Computed values

crystal & case & method & remark & result \\
\hline
the reaction O2* → 2 O* on Ru(0001) precovered with 2.9 C2H5 per nm² & 1.02 nm² cell & harmonic transition-state theory on r2SCAN+rVV10//rev-vdW-DF2 & the same calculation in rev-vdW-DF2 missed its lab check on clean surfaces' barriers; the layer rearranges into a higher form than its reference, and a lower one may exist; the search may have missed a lower arrangement of the layer; any barrier to entering the layer is left out; no saddle, as the path falls straight to the products & log10 of the reaction probability per collision from the gas (300 °C, if the layer doesn't block it) 0.0 \\
elementary step MoOCl$_{4}$* → MoOCl$_{3}$* + Cl* on O-covered Mo(110) with 10.7 preadsorbed O atoms per nm² & simulation cell of 1.12 nm² in the surface plane & harmonic transition-state theory on RPBE//rev-vdW-DF2 & the layer has a lower arrangement that the search missed; the barrier may be far too high, as the path may not begin at the reactant's lowest pose; the layer rearranges into a higher form than its reference, and a lower one may exist; a lower path, on which other bonds change too, may exist; may be too fast, as any rise to the separated fragments isn't counted & log10 of the reaction probability per collision from the gas (300 °C, if the layer doesn't block it) -5.9 \\
dissociation of adsorbed SiH$_{3}$OC(CH$_{3}$)(CHC(CH$_{3}$)(O)) into acac* and SiH$_{3}$* on Rh(111) & acac: acetylacetonate & harmonic transition-state theory on rev-vdW-DF2 & this method missed its lab check on barriers; the barrier may be far too high, as the path may not begin at the reactant's lowest pose; it probably has a faster way to split; no saddle was found on the path; a reactant or product has no intact minimum; further bonds break past the saddle & log10 of the reaction probability per collision from the gas (300 °C) 0.0 \\